First-principles data

We ran r2SCAN on C3 Ta2 Zr1 (Immm) and found that its formation energy from the elements is -0.81 eV atom⁻¹.

When MgSiN2 (Pmc21) is calculated with r2SCAN, the hydrostatic piezoelectric coefficient d_h is 0.3 pC/N, the minimum principal piezoelectric strain coefficient for a field along the polar axis is -4.0 pC/N, the largest shear component of the piezoelectric tensor d_ij is 8.0 pC/N, the highest piezoelectric coupling k² for thickness-shear vibration is 8.9 % and the clamped-film sensing figure of merit is 15.4 GV/m.